We ran HSE06 on r²SCAN geometries on an O atom (bonded to 1 In and 2 Ga; 2.62 Å from the defect) at interstitial H (charge +1; as a hydroxyl; nearest metals Ga at 2.5 Å, Ga at 2.5 Å, Ga at 2.8 Å, Ga at 2.8 Å and In at 3.0 Å) in amorphous indium gallium zinc oxide with an atomic ratio of In:Ga:Zn = 1:4:1 (remark: such values missed their lab check; a learned potential made the glass) and found that its nuclear quadrupole coupling constant C_Q of ¹⁷O is 5.56 MHz.